We ran rev-vdW-DF2 on the reaction CHCHC(O)CCHC* + O* → CCHC(O)CCHC* + OH* on Mo(110) (remark: not checked against measurements) and found that its reaction energy (each species adsorbed separately) is 0.96 eV.